monoclinic HfO2 in P21/c, Ca on Hf's site next to a vacancy of O, on the O site with 3 Hf neighbours at a mean 2.08 Å, net spin 1 μB at charge -1 and 0 μB at charge -2, in a metastable form at charge -2; r2SCAN meta-GGA (remark: such barriers missed their lab check, and real ones can be far lower); classical barrier for electron capture at charge state -1 (configuration-coordinate diagram) 0.06 eV; electron capture barrier from Marcus theory (initial charge state -1) 0.06 eV